scalar-relativistic r2SCAN predicts that a free pair of neutral zinc and iridium atoms (lowest-energy state found, μ > 0 for Ir(δ+) polarity) has a dipole moment at R = 0.8 Å of 2.11 D, a dipole moment at R = 0.9 Å of 1.96 D, a dipole moment at R = 1 Å of 1.69 D, a dipole moment at R = 1.1 Å of 1.40 D, a dipole moment at R = 1.2 Å of 1.20 D and a dipole moment at R = 1.3 Å of 1.00 D. ωB97X-D3(BJ) gives gaseous TiCl3F a molecular dipole moment of 0.19 D. rev-vdW-DF2 predicts that gaseous Ga(MeCN)Cl3 (from the crystal with space group P21/c) has a molecular dipole moment of 9.61 D, a lowest harmonic vibrational frequency of 30 cm⁻¹, a mean bond length ⟨d(Ga–Cl)⟩ of 2.154 Å and a mean bond length ⟨d(Ga–N)⟩ of 2.075 Å. ωB97X-D3(BJ) gives gaseous Si(CH3)2(N(CH3)2)2 a molecular dipole moment of 0.10 D. ωB97X-D3(BJ) gives gaseous AlH2(CH3O) a molecular dipole moment of 1.04 D. scalar-relativistic r2SCAN gives a free pair of neutral sulfur and scandium atoms (lowest-energy state found, μ > 0 for Sc(δ+) polarity) a dipole moment at R = 0.15 Å of -0.69 D, a dipole moment at R = 0.2 Å of -0.27 D, a dipole moment at R = 0.25 Å of 2.11 D, a dipole moment at R = 0.3 Å of -0.01 D, a dipole moment at R = 0.35 Å of -0.84 D and a dipole moment at R = 0.4 Å of 6.32 D. scalar-relativistic r2SCAN gives a free pair of neutral nickel and selenium atoms (lowest-energy state found, μ > 0 for Se(δ+) polarity) a dipole moment at R = 1.2 Å of -0.58 D, a dipole moment at R = 1.3 Å of -1.11 D, a dipole moment at R = 1.4 Å of -1.51 D, a dipole moment at R = 1.5 Å of -1.84 D, a dipole moment at R = 1.6 Å of -2.17 D and a dipole moment at R = 1.8 Å of -2.81 D. scalar-relativistic r2SCAN predicts that a free pair of neutral lithium and scandium atoms (lowest-energy state found, μ > 0 for Sc(δ+) polarity) has a dipole moment at R = 2.2 Å of -1.53 D and a dipole moment at R = 2.4 Å of -1.74 D. scalar-relativistic r2SCAN gives a free pair of neutral manganese and bismuth atoms (lowest-energy state found, μ > 0 for Bi(δ+) polarity) a dipole moment at R = 0.35 Å of -1.58 D, a dipole moment at R = 0.4 Å of 1.03 D, a dipole moment at R = 0.45 Å of 2.51 D, a dipole moment at R = 0.5 Å of 3.56 D, a dipole moment at R = 0.6 Å of 3.87 D and a dipole moment at R = 0.7 Å of 0.30 D. ωB97M-V without VV10//ωB97X-D3(BJ) gives gaseous CrOCl2 (name: dichlorooxochromium) a molecular dipole moment of 0.57 D. PBE0-D3(BJ) predicts that gaseous AsMe2(OiPr) has a dipole moment μ of 0.58 D, an ε_HOMO of -6.72 eV, a calculated energy difference between the LUMO and the HOMO of 6.58 eV, a vibrational zero-point energy of 451.4 kJ/mol, a standard molar entropy S°_m(298 K) of 427 J/(mol K) and a harmonic ν̃ of the most intense IR band of 1000 cm⁻¹. PBE0-D3(BJ) predicts that gaseous LaCl3(OH2) has a dipole moment μ of 3.15 D, an ε_HOMO of -8.60 eV, a calculated energy difference between the LUMO and the HOMO of 6.81 eV, a vibrational zero-point energy of 71.3 kJ/mol, a standard molar entropy S°_m(298 K) of 420 J/(mol K) and a harmonic ν̃ of the most intense IR band of 403 cm⁻¹. ωB97M-V without VV10//ωB97X-D3(BJ) gives gaseous TiCp2 (name: bis(cyclopentadienyl)titanium) a molecular dipole moment of 0.00 D. PBE0-D3(BJ) predicts that gaseous SbMe2(NEt2) has a dipole moment μ of 0.63 D, an ε_HOMO of -5.87 eV, a calculated energy difference between the LUMO and the HOMO of 5.61 eV, a vibrational zero-point energy of 553.1 kJ/mol, a standard molar entropy S°_m(298 K) of 475 J/(mol K) and a harmonic ν̃ of the most intense IR band of 3113 cm⁻¹. PBE0-D3(BJ) predicts that gaseous ZnMe(NiPr2) has a dipole moment μ of 0.28 D, an ε_HOMO of -5.58 eV, a calculated energy difference between the LUMO and the HOMO of 5.30 eV, a vibrational zero-point energy of 601.8 kJ/mol, a standard molar entropy S°_m(298 K) of 478 J/(mol K) and a harmonic ν̃ of the most intense IR band of 3125 cm⁻¹. ωB97X-D3(BJ) predicts that gaseous RuH2(PF3)3 has a molecular dipole moment of 1.02 D. ωB97M-V without VV10//ωB97X-D3(BJ) gives gaseous MgBr2 (name: magnesium dibromide) a molecular dipole moment of 0.00 D. ωB97M-V without VV10//ωB97X-D3(BJ) predicts that gaseous AuCl(C2H4) (name: chloro(ethylene)gold) has a molecular dipole moment of 6.15 D. PBE0-D3(BJ) gives gaseous WF6(NH2Me) a dipole moment μ of 5.76 D, an ε_HOMO of -10.14 eV, a calculated energy difference between the LUMO and the HOMO of 6.79 eV, a vibrational zero-point energy of 221.4 kJ/mol, a standard molar entropy S°_m(298 K) of 436 J/(mol K) and a harmonic ν̃ of the most intense IR band of 674 cm⁻¹. ωB97M-V without VV10//ωB97X-D3(BJ) gives gaseous B(iPr)Cl2 (name: dichloro(isopropyl)borane) a molecular dipole moment of 1.47 D. PBE0-D3(BJ) gives gaseous GeMe3(CH2Ph) a dipole moment μ of 0.75 D, an ε_HOMO of -6.50 eV, a calculated energy difference between the LUMO and the HOMO of 6.22 eV, a vibrational zero-point energy of 600.7 kJ/mol, a standard molar entropy S°_m(298 K) of 484 J/(mol K) and a harmonic ν̃ of the most intense IR band of 835 cm⁻¹. scalar-relativistic r2SCAN gives a free pair of neutral carbon and rubidium atoms (lowest-energy state found, μ > 0 for Rb(δ+) polarity) a dipole moment at R = 0.125 Å of 0.15 D, a dipole moment at R = 0.15 Å of -0.02 D, a dipole moment at R = 0.2 Å of -0.13 D, a dipole moment at R = 0.25 Å of -0.08 D, a dipole moment at R = 0.3 Å of -0.64 D and a dipole moment at R = 0.35 Å of -0.17 D. PBE0-D3(BJ) gives gaseous CBr2 a dipole moment μ of 1.11 D, an ε_HOMO of -7.37 eV, a calculated energy difference between the LUMO and the HOMO of 3.90 eV, a vibrational zero-point energy of 8.7 kJ/mol, a standard molar entropy S°_m(298 K) of 289 J/(mol K) and a harmonic ν̃ of the most intense IR band of 676 cm⁻¹. scalar-relativistic r2SCAN predicts that a free pair of neutral osmium and platinum atoms (lowest-energy state found, μ > 0 for Pt(δ+) polarity) has a dipole moment at R = 0.45 Å of -0.72 D, a dipole moment at R = 0.5 Å of -0.97 D, a dipole moment at R = 0.6 Å of -2.17 D, a dipole moment at R = 0.7 Å of 0.38 D, a dipole moment at R = 0.8 Å of -1.70 D and a dipole moment at R = 0.9 Å of -1.24 D. scalar-relativistic r2SCAN gives an isolated pair of neutral Kr and Bi atoms (lowest electronic state found, positive if the Bi end is positive) a dipole moment at R = 1.4 Å of -4.46 D, a dipole moment at R = 1.5 Å of -4.55 D, a dipole moment at R = 1.6 Å of -4.52 D, a dipole moment at R = 1.8 Å of -4.23 D, a dipole moment at R = 2 Å of -3.78 D and a dipole moment at R = 2.2 Å of -3.28 D. PBE0-D3(BJ) predicts that gaseous BH3(OMe2) has a dipole moment μ of 4.66 D, an ε_HOMO of -7.84 eV, a calculated energy difference between the LUMO and the HOMO of 7.47 eV, a vibrational zero-point energy of 297.0 kJ/mol, a standard molar entropy S°_m(298 K) of 309 J/(mol K) and a harmonic ν̃ of the most intense IR band of 2546 cm⁻¹. ωB97M-V without VV10//ωB97X-D3(BJ) predicts that gaseous Zr(O)H2 (name: dihydridooxozirconium) has a molecular dipole moment of 5.13 D. scalar-relativistic r2SCAN gives an isolated pair of neutral Mg and Co atoms (lowest electronic state found, positive if the Co end is positive) a dipole moment at R = 0.15 Å of -2.87 D, a dipole moment at R = 0.2 Å of -2.89 D, a dipole moment at R = 0.25 Å of -2.87 D, a dipole moment at R = 0.3 Å of 1.50 D, a dipole moment at R = 0.35 Å of 1.44 D and a dipole moment at R = 0.4 Å of 1.30 D. ωB97M-V without VV10//ωB97X-D3(BJ) predicts that gaseous TaF4(NHtBu) (name: (tert-butylamido)tetrafluorotantalum) has a molecular dipole moment of 3.63 D. ωB97M-V without VV10//ωB97X-D3(BJ) predicts that gaseous Ir(EtCp)(CO) (name: carbonyl(ethylcyclopentadienyl)iridium) (remark: a ground state's spin is unsure) has a molecular dipole moment of 3.21 D. scalar-relativistic r2SCAN gives a free pair of neutral sulfur and chlorine atoms (lowest-energy state found, μ > 0 for Cl(δ+) polarity) a dipole moment at R = 0.15 Å of -0.57 D, a dipole moment at R = 0.2 Å of -0.62 D, a dipole moment at R = 0.25 Å of -0.82 D, a dipole moment at R = 0.3 Å of -1.01 D, a dipole moment at R = 0.35 Å of -0.42 D and a dipole moment at R = 0.4 Å of 0.24 D. rev-vdW-DF2 predicts that gaseous Ru(tmeda)(acac)2 (from the crystal with space group P-1, 2 formula units per primitive cell) has a molecular dipole moment of 4.07 D, a mean bond length ⟨d(Ru–O)⟩ of 2.028 Å and a mean bond length ⟨d(Ru–N)⟩ of 2.161 Å.